Calculated properties

According to DFT-r2SCAN, an O atom (bonded to 1 In and 3 Zn; 2.85 Å from the defect) at interstitial H (charge -1; as a hydroxyl; nearest metals Zn at 2.3 Å, Zn at 2.4 Å, Zn at 2.5 Å, In at 2.5 Å and Zn at 2.8 Å) in a-In–Ga–Zn–O with cation ratio In:Ga:Zn = 5:1:6 (remark: not checked against measurements; a learned potential made the glass; it may ionize in a larger cell; metals trap two of the electrons, and in HSE06 such forms are almost never as stable as charge +1; without the cell's charged background, about 0.2 eV higher per unit of positive charge; with the core hole its sign may differ) has an O 1s binding energy shift in the initial-state approximation, relative to the O mean in the pristine film of -0.27 eV and an initial-state O 1s core-level binding energy shift relative to the same atom in the defect-free structure of -0.20 eV. At the DFT-r2SCAN level, an O atom (bonded to 2 In and 1 Ga; 3.69 Å from the defect) at interstitial H (charge +1; as a hydroxyl; nearest metals Zn at 2.4 Å, Zn at 2.5 Å, In at 2.6 Å, Ga at 2.6 Å and Ga at 2.8 Å) in a-In–Ga–Zn–O with cation ratio In:Ga:Zn = 4:1:1 (remark: not checked against measurements; a learned potential made the glass; without the cell's charged background, about 0.2 eV higher per unit of positive charge; with the core hole its sign may differ) shows an O 1s binding energy shift in the initial-state approximation, relative to the O mean in the pristine film of -0.07 eV and an initial-state O 1s core-level binding energy shift relative to the same atom in the defect-free structure of 0.10 eV. At the DFT-r2SCAN level, an O atom (bonded to 1 In and 2 Ga; 3.91 Å from the defect) at an O vacancy (charge +2; the missing O was bonded to 3 Ga; nearest metals Ga at 2.1 Å, Ga at 2.3 Å, Ga at 2.7 Å, Ga at 2.7 Å and Ga at 3.8 Å) in amorphous In-Ga oxide (In:Ga = 1:5) (remark: not checked against measurements; a learned potential made the glass; without the cell's charged background, about 0.2 eV higher per unit of positive charge; with the core hole its sign may differ) shows an O 1s binding energy shift in the initial-state approximation, relative to the O mean in the pristine film of -0.04 eV and an initial-state O 1s core-level binding energy shift relative to the same atom in the defect-free structure of 0.53 eV. At the DFT-r2SCAN level, an O atom (bonded to 2 In and 1 Zn; 3.15 Å from the defect) at an O vacancy holding one H (charge +1; as H on metal; the missing O was bonded to 4 Zn; nearest metals Zn at 1.9 Å, Zn at 1.9 Å, Zn at 2.4 Å, Zn at 3.1 Å and Zn at 3.2 Å) in a-InZnO (In:Zn = 1:2) (remark: not checked against measurements; a learned potential made the glass; without the cell's charged background, about 0.2 eV higher per unit of positive charge; with the core hole its sign may differ) shows an O 1s binding energy shift in the initial-state approximation, relative to the O mean in the pristine film of 0.07 eV and an initial-state O 1s core-level binding energy shift relative to the same atom in the defect-free structure of 0.16 eV. At the DFT-r2SCAN level, an O atom (bonded to 3 In and 1 Zn; 3.60 Å from the defect) at interstitial H (charge -1; as H on metal; nearest metals Zn at 1.7 Å, In at 1.9 Å, Zn at 2.8 Å, Zn at 3.0 Å and Zn at 3.4 Å) in a-InZnO (In:Zn = 2:1) (remark: not checked against measurements; a learned potential made the glass; usually not the lowest form at this charge; includes a lasting rearrangement of the glass; without the cell's charged background, about 0.2 eV higher per unit of positive charge; with the core hole its sign may differ) shows an O 1s binding energy shift in the initial-state approximation, relative to the O mean in the pristine film of 0.11 eV and an initial-state O 1s core-level binding energy shift relative to the same atom in the defect-free structure of -0.12 eV. At the DFT-r2SCAN level, an O atom (bonded to 2 In and 1 Ga; 3.03 Å from the defect) at an O vacancy (charge 0; the missing O was bonded to 1 Ga and 3 Zn; nearest metals Zn at 1.6 Å, Ga at 1.7 Å, Zn at 2.3 Å, Zn at 2.5 Å and In at 3.2 Å) in a-In–Ga–Zn–O with cation ratio In:Ga:Zn = 3:2:1 (remark: not checked against measurements; a learned potential made the glass; with the core hole its sign may differ) shows an O 1s binding energy shift in the initial-state approximation, relative to the O mean in the pristine film of -0.41 eV and an initial-state O 1s core-level binding energy shift relative to the same atom in the defect-free structure of -0.24 eV. According to DFT-r2SCAN, an O atom (bonded to 2 Ga and 1 Zn; 2.73 Å from the defect) at an O vacancy with one H 2.6 Å away (charge -1; as H on metal; the missing O was bonded to 1 In, 1 Ga and 1 Zn; the metals nearest to the vacant site are In at 1.5 Å, Ga at 1.6 Å, Ga at 2.6 Å, Ga at 3.5 Å and Ga at 3.6 Å) in InGaZnO₄ with an amorphous structure (remark: not checked against measurements; a learned potential made the glass; the structure isn't a minimum in HSE06; metals trap two of the electrons, and in HSE06 such forms are almost never as stable as charge +1; without the cell's charged background, about 0.2 eV higher per unit of positive charge; with the core hole its sign may differ) has an O 1s binding energy shift in the initial-state approximation, relative to the O mean in the pristine film of -0.38 eV and an initial-state O 1s core-level binding energy shift relative to the same atom in the defect-free structure of -0.66 eV. According to DFT-r2SCAN, an O atom (bonded to 1 Ga and 2 Zn; 2.74 Å from the defect) at an O vacancy holding one H (charge +1; as H on metal; the missing O was bonded to 2 Ga and 1 Zn; nearest metals Ga at 1.5 Å, Ga at 2.1 Å, Zn at 2.3 Å, Ga at 3.3 Å and Ga at 3.4 Å) in a-GaZnO (Ga:Zn = 1:1) (remark: not checked against measurements; a learned potential made the glass; without the cell's charged background, about 0.2 eV higher per unit of positive charge; with the core hole its sign may differ) has an O 1s binding energy shift in the initial-state approximation, relative to the O mean in the pristine film of -0.33 eV and an initial-state O 1s core-level binding energy shift relative to the same atom in the defect-free structure of 0.03 eV. At the DFT-r2SCAN level, an O atom (neighbours Ga at 1.82 Å (which has 4 O), Ga at 1.89 Å (4 O), Ga at 1.91 Å (4 O); 2.5 Å from the defect) at an O vacancy (charge +2; the missing O was bonded to 2 Ga and 2 Zn; nearest metals Zn at 2.1 Å, Ga at 2.2 Å, Ga at 2.5 Å, Zn at 2.6 Å and Zn at 3.1 Å) in a-GaZnO (Ga:Zn = 1:2) (remark: not checked against measurements; a learned potential made the glass; includes a lasting rearrangement of the glass; without the cell's charged background, about 0.2 eV higher per unit of positive charge; with the core hole its sign may differ) shows an O 1s binding energy shift in the initial-state approximation, relative to the O mean in the pristine film of 0.77 eV and an initial-state O 1s core-level binding energy shift relative to the same atom in the defect-free structure of 0.63 eV. At the DFT-r2SCAN level, an O atom (bonded to 3 In; 2.97 Å from the defect) at an O vacancy holding one H (charge +1; as H on metal; the missing O was bonded to 3 In; nearest metals In at 2.2 Å, In at 2.5 Å, In at 2.6 Å, In at 2.8 Å and Ga at 3.0 Å) in amorphous In-Ga oxide (In:Ga = 3:1) (remark: not checked against measurements; a learned potential made the glass; without the cell's charged background, about 0.2 eV higher per unit of positive charge; with the core hole its sign may differ) shows an O 1s binding energy shift in the initial-state approximation, relative to the O mean in the pristine film of -0.01 eV and an initial-state O 1s core-level binding energy shift relative to the same atom in the defect-free structure of -0.14 eV. At the DFT-r2SCAN level, an O atom (bonded to 1 In and 3 Ga; to 1 In and 2 Ga without the defect; 2.67 Å from the defect) at an O vacancy with one H 6.0 Å away (charge -1; as H on metal; the missing O was bonded to 1 In and 2 Ga; the metals nearest to the vacant site are In at 2.0 Å, Zn at 2.3 Å, Ga at 2.5 Å, Ga at 3.0 Å and In at 3.1 Å) in a-In–Ga–Zn–O with cation ratio In:Ga:Zn = 2:3:1 (remark: not checked against measurements; a learned potential made the glass; it may ionize in a larger cell; metals trap two of the electrons, and in HSE06 such forms are almost never as stable as charge +1; without the cell's charged background, about 0.2 eV higher per unit of positive charge; with the core hole its sign may differ) shows an O 1s binding energy shift in the initial-state approximation, relative to the O mean in the pristine film of 0.79 eV and an initial-state O 1s core-level binding energy shift relative to the same atom in the defect-free structure of 0.84 eV. At the DFT-r2SCAN level, an O atom (bonded to 3 Ga; 3.05 Å from the defect) at an O vacancy (charge 0; the missing O was bonded to 3 Ga; nearest metals Ga at 1.6 Å, Ga at 1.6 Å, Ga at 2.7 Å, Ga at 3.1 Å and Ga at 3.6 Å) in Ga₂O₃ with an amorphous structure (remark: not checked against measurements; a learned potential made the glass; with the core hole its sign may differ) shows an O 1s binding energy shift in the initial-state approximation, relative to the O mean in the pristine film of 0.80 eV and an initial-state O 1s core-level binding energy shift relative to the same atom in the defect-free structure of 0.04 eV. At the DFT-r2SCAN level, an O atom (bonded to 3 In and 1 Ga; 3.96 Å from the defect) at interstitial H (charge +1; as a hydroxyl; nearest metals Ga at 2.4 Å, In at 2.6 Å, Ga at 2.8 Å, Ga at 2.9 Å and In at 3.0 Å) in amorphous In-Ga oxide (In:Ga = 2:1) (remark: not checked against measurements; a learned potential made the glass; without the cell's charged background, about 0.2 eV higher per unit of positive charge; with the core hole its sign may differ) shows an O 1s binding energy shift in the initial-state approximation, relative to the O mean in the pristine film of 0.60 eV and an initial-state O 1s core-level binding energy shift relative to the same atom in the defect-free structure of 0.04 eV. According to DFT-r2SCAN, an O atom (bonded to 2 In and 2 Ga; to 2 In and 1 Ga without the defect; 3.16 Å from the defect) at interstitial H (charge +1; as a hydroxyl; nearest metals Zn at 2.3 Å, In at 2.6 Å, In at 2.6 Å, In at 2.6 Å and In at 3.0 Å) in a-In–Ga–Zn–O with cation ratio In:Ga:Zn = 3:1:1 (remark: not checked against measurements; a learned potential made the glass; the structure isn't a minimum in HSE06; includes a lasting rearrangement of the glass; without the cell's charged background, about 0.2 eV higher per unit of positive charge; with the core hole its sign may differ) has an O 1s binding energy shift in the initial-state approximation, relative to the O mean in the pristine film of 0.31 eV and an initial-state O 1s core-level binding energy shift relative to the same atom in the defect-free structure of 0.65 eV. According to DFT-r2SCAN, an O atom (bonded to 2 In and 1 Ga; 2.78 Å from the defect) at an O vacancy holding one H (charge -1; as H on metal; the missing O was bonded to 2 In and 1 Ga; nearest metals In at 1.6 Å, Ga at 1.8 Å, In at 2.5 Å, Ga at 3.1 Å and Ga at 3.3 Å) in a-InGaO (In:Ga = 1:2) (remark: not checked against measurements; a learned potential made the glass; metals trap two of the electrons, and in HSE06 such forms are almost never as stable as charge +1; without the cell's charged background, about 0.2 eV higher per unit of positive charge; with the core hole its sign may differ) has an O 1s binding energy shift in the initial-state approximation, relative to the O mean in the pristine film of -0.56 eV and an initial-state O 1s core-level binding energy shift relative to the same atom in the defect-free structure of -0.43 eV. According to DFT-r2SCAN, an O atom (bonded to 3 Ga; 2.47 Å from the defect) at an O vacancy (charge 0; the missing O was bonded to 2 Ga and 2 Zn; nearest metals Zn at 1.6 Å, Zn at 1.6 Å, Ga at 1.9 Å, Ga at 2.5 Å and Ga at 3.5 Å) in a-GaZnO (Ga:Zn = 2:1) (remark: not checked against measurements; a learned potential made the glass; with the core hole its sign may differ) has an O 1s binding energy shift in the initial-state approximation, relative to the O mean in the pristine film of -0.38 eV and an initial-state O 1s core-level binding energy shift relative to the same atom in the defect-free structure of 0.24 eV.